Simulation summary

With optB88-vdW, we obtain for Si$_{4}$CSn$_{2}$Ge (space group P1, no. 1) (remark: doubtful: it includes the strain energy of another functional's geometry) a ΔE$_{f}$ of 0.3 eV per atom.
Calculations on C$_{16}$H$_{6}$Cl$_{2}$N$_{4}$ (space group P2$_{1}$/c, no. 14) (at 1.5 GPa) with r²SCAN+D4 yield an effective mass of electrons of 2.02 m0.
Calculations on Zr$_{3}$Pt$_{4}$Sb$_{4}$ (space group I-42m, no. 121) with r²SCAN yield a K$_{0}$ of 123 GPa.
With MS1, we obtain for Mg3CdHf4Au6 (space group Pm) (remark: doubtful: the average over energy may be far from the value at the Fermi level itself, and can even change the other way) an electronic DOS in a window of about ±0.4 eV centered on the Fermi energy of 0.587 states/eV per atom.
With GGA-PBEsol, we obtain for Pb3CdS4 (space group R-3m) (on the lattice of Pb3CdSe4) an elastic stiffness c44 of -1.96 GPa.
With GGA-PBEsol, we obtain for Cu$_{2}$Sn$_{3}$Pb (space group Pn-3m, no. 224) a volume of 22 Å^3/atom.
With PET-OMat-S (machine-learned potential), we obtain for Mn$_{2}$Co$_{4}$SiGe (space group P4/mmm, no. 123) a volume of 11 Å^3/atom.
Calculations on C$_{10}$H$_{4}$N$_{2}$S$_{2}$ (space group P-1, no. 2) (+0.5% biaxial strain in the (010) plane) with rVV10 (remark: doubtful) yield an effective mass of electrons of 2.11 m0.
Calculations on TaTi$_{2}$SiC$_{4}$ (space group P3m1, no. 156) (-1.5% biaxial strain in the (10-10) plane) with r²SCAN+rVV10 yield an electronic DOS in a window of about ±0.2 eV centered on the Fermi energy of 0.257 states/eV per atom, a strain energy of 5.939 meV atom⁻¹ and a mean in-plane stress σ$_{∥}$ (positive = tensile) of -5.072 GPa.
Calculations on InGaAl4P2As4 (space group C2/m) with r²SCAN yield a ΔE$_{f}$ of -0.2 eV per atom.
Calculations on CaCu$_{4}$P$_{2}$ (space group R-3m, no. 166) with vdW-DF3-opt2 yield a ΔE$_{f}$ of -0.4 eV per atom.
Calculations on CrTiSiC$_{3}$ (space group P3m1, no. 156) with HSE yield a volume of 12 Å^3/atom.